non-crystalline In–Ga–Zn oxide with [In]:[Ga]:[Zn] = 5:1:6, O atom (of a hydroxyl; neighbours In at 2.24 Å (which has 6 O), In at 2.25 Å (5 O), Zn at 2.27 Å (5 O); H at 0.970 Å; 0.97 Å from the defect) at interstitial H (charge +1; as a hydroxyl; nearest metals In at 2.6 Å, In at 2.6 Å, Zn at 2.7 Å, Zn at 2.7 Å and In at 3.0 Å), broadening width 1 eV, energies corrected to reproduce the experimental peak in ZnO
functional: r²SCAN with a full core hole
remark: not checked against measurements; a learned potential made the glass
maximum cross-section σ_max of the 1st of 3 O K-edge absorption peaks: 1.46 Mb
O K-edge XANES peak height (absolute cross section, 2nd of 3 peaks): 1.03 Mb
O K-edge XANES peak cross-section (peak 3 of 3): 0.56 Mb

amorphous In-Ga-Zn oxide (In:Ga:Zn = 5:1:3), O atom (neighbours Ga at 1.90 Å (which has 4 O), Zn at 1.91 Å (4 O), In at 2.13 Å (6 O), Ga at 2.25 Å (5 O)), defect-free, quenched sample 6, 1 eV broadening, energy scale calibrated to ZnO's measured peak
functional: r²SCAN with a full core hole
remark: not checked against measurements; a learned potential made the glass
maximum cross-section σ_max of the 1st of 2 O K-edge absorption peaks: 0.96 Mb
O K-edge XANES peak height (absolute cross section, 2nd of 2 peaks): 1.21 Mb

non-crystalline In–Ga–Zn oxide with [In]:[Ga]:[Zn] = 3:2:1, O atom (of a hydroxyl; neighbours Ga at 2.05 Å (which has 6 O), In at 2.26 Å (5 O), In at 2.54 Å (5 O); H at 0.984 Å; 0.98 Å from the defect) at interstitial H (charge +1; as a hydroxyl; nearest metals Ga at 2.4 Å, In at 2.6 Å, Zn at 2.6 Å, Ga at 2.8 Å and In at 3.1 Å), broadening width 1 eV, energies corrected to reproduce the experimental peak in ZnO
functional: LAK with a full core hole on r²SCAN geometries
remark: not checked against measurements; a learned potential made the glass
maximum cross-section σ_max of the 1st of 3 O K-edge absorption peaks: 1.07 Mb
O K-edge XANES peak height (absolute cross section, 2nd of 3 peaks): 1.06 Mb
O K-edge XANES peak cross-section (peak 3 of 3): 0.89 Mb

a-InZnO (In:Zn = 1:3), O atom (neighbours Zn at 1.89 Å (which has 4 O), Zn at 1.93 Å (4 O), Zn at 2.09 Å (4 O), In at 2.11 Å (5 O)), defect-free, melt-quenched sample 6, broadened by 1 eV, energy scale aligned to the experimental peak of ZnO
functional: LAK with a full core hole on r²SCAN geometries
remark: not checked against measurements; a learned potential made the glass
maximum cross-section σ_max of the 1st of 4 O K-edge absorption peaks: 0.90 Mb
O K-edge XANES peak height (absolute cross section, 2nd of 4 peaks): 0.75 Mb
O K-edge XANES peak cross-section (peak 3 of 4): 0.80 Mb
O K-edge absorption cross section at the 4th of 4 peaks: 0.50 Mb

a-InZnO (In:Zn = 5:1), O atom (neighbours In at 2.08 Å (which has 5 O), In at 2.09 Å (5 O), Zn at 2.18 Å (5 O), In at 2.38 Å (5 O); 1.88 Å from the defect) at an O vacancy (charge +2; the missing O was bonded to 2 In and 1 Zn; nearest metals Zn at 2.3 Å, In at 2.3 Å, In at 2.5 Å, Zn at 3.0 Å and Zn at 3.1 Å), broadening width 1 eV, energies corrected to reproduce the experimental peak in ZnO
functional: r²SCAN with a full core hole
remark: not checked against measurements; a learned potential made the glass
maximum cross-section σ_max of the 1st of 3 O K-edge absorption peaks: 1.26 Mb
O K-edge XANES peak height (absolute cross section, 2nd of 3 peaks): 0.63 Mb
O K-edge XANES peak cross-section (peak 3 of 3): 0.53 Mb

a-GaZnO (Ga:Zn = 2:1), O atom (of a hydroxyl; neighbours Ga at 1.84 Å (which has 4 O), Ga at 1.93 Å (5 O); H at 1.008 Å; 1.01 Å from the defect) at interstitial H (charge +1; as a hydroxyl; nearest metals Ga at 2.3 Å, Ga at 2.5 Å, Ga at 2.5 Å, Ga at 2.7 Å and Zn at 2.8 Å), broadening width 1 eV, energies corrected to reproduce the experimental peak in ZnO
functional: r²SCAN with half a core hole
remark: not checked against measurements; a learned potential made the glass; includes a lasting rearrangement of the glass
maximum cross-section σ_max of the 1st of 2 O K-edge absorption peaks: 0.95 Mb
O K-edge XANES peak height (absolute cross section, 2nd of 2 peaks): 1.44 Mb

amorphous InGaZnO4 (cooled at 270 K/ps), O atom (neighbours Ga at 1.84 Å (which has 4 O), Zn at 2.02 Å (4 O), In at 2.03 Å (4 O); 3.01 Å from the defect) at an O vacancy (charge 0; the missing O was bonded to 1 In and 2 Zn; nearest metals Zn at 1.7 Å, Zn at 1.7 Å, In at 2.5 Å, Ga at 3.6 Å and Zn at 3.6 Å), 1 eV broadening, energy scale calibrated to ZnO's measured peak
functional: r²SCAN with half a core hole
remark: not checked against measurements; a learned potential made the glass
maximum cross-section σ_max of the 1st of 5 O K-edge absorption peaks: 0.47 Mb
O K-edge XANES peak height (absolute cross section, 2nd of 5 peaks): 1.33 Mb
O K-edge XANES peak cross-section (peak 3 of 5): 0.73 Mb
O K-edge absorption cross section at the 4th of 5 peaks: 0.67 Mb
O K-edge absorption cross section at the 5th of 5 peaks: 0.57 Mb

amorphous In-Ga-Zn oxide (In:Ga:Zn = 2:1:3), O atom (neighbours Zn at 2.05 Å (which has 4 O), Zn at 2.06 Å (4 O), In at 2.14 Å (6 O), In at 2.16 Å (6 O)), defect-free, quenched sample 4, 1 eV broadening, energy scale calibrated to ZnO's measured peak
functional: r²SCAN with half a core hole
remark: not checked against measurements; a learned potential made the glass
maximum cross-section σ_max of the 1st of 3 O K-edge absorption peaks: 1.07 Mb
O K-edge XANES peak height (absolute cross section, 2nd of 3 peaks): 1.08 Mb
O K-edge XANES peak cross-section (peak 3 of 3): 0.70 Mb